DFT results

Compound & Space group & System & Theory & Cell spin magnetic moment [μB] & Largest on-site spin moment [μB] \\
\hline
BaSr3F8 & R-3m & Na substituting for Sr (site 2 of 2), 1 in 9 & DFT-PBE & 1 & 0.105 \\